First-principles data

At the r²SCAN+rVV10 level, a self-supporting (110)-cut sheet of orthorhombic HfO2 (polar space group Pmn2_1, No. 31) made up of 2 layers of cations (Miller indices referred to a 3.4 × 5.1 × 3.8 Å cell, clean surface) (remark: the same calculation in HSE06 missed its lab check; the k-mesh can miss a band edge) shows an ionisation energy (from the bulk band edge, mean of both faces) of 7.21 eV.

At the one-shot HSE06 on r²SCAN+rVV10 orbitals and geometries level, a free-standing (111) film of 5 cation layers cut from polar orthorhombic (Pca21) Hf0.5Zr0.5O2 (polar axis c, Hf and Zr in alternate planes, with 1 × (Cl⁻ added on the positive face and H⁺ added on the negative face) per 45 Å² cell) (remark: not checked against measurements; sensitive to the arrangement of H; the k-mesh can miss a band edge) shows an ionisation energy (polarization's positive face) of 8.01 eV, an ionisation energy (polarization's negative face) of 6.58 eV, an electron affinity (polarization's positive face) of 2.85 eV, an electron affinity (polarization's negative face) of 1.41 eV and a theoretical band gap (counting any surface states) of 5.16 eV.

According to one-shot HSE06 on r²SCAN+rVV10 orbitals and geometries, a free-standing (010) slab of polar orthorhombic (Pca21) ZrO2 with 4 cation layers (bulk P along [001], 2 surface oxygen per face per 27 Å² cell replaced, each by 2 fluorine atoms) (remark: this method missed its lab check; it may have no barrier to the lower form; only metastable; the k-mesh can miss a band edge) has an ionisation energy (from the bulk band edge, face with the higher vacuum level) of 10.49 eV and an ionisation energy (from the bulk band edge, face with the lower vacuum level) of 8.73 eV.